Simulation summary

* Tb$_{4}$CO$_{3}$ (P2/c, no. 13): DFT-r2SCAN volume 14.7 A^3/atom
* RbCuTeS$_{3}$ (Pbca, no. 61): r²SCAN+rVV10 volume 25.0 A^3/atom
* Na2InIrS4 (P2/m): DFT-r2SCAN volume 19.4 A^3/atom
* Mg$_{4}$Pd$_{5}$Sn$_{4}$ (P$\bar{4}$3m, no. 215): DFT-PBEsol volume 19.3 A^3/atom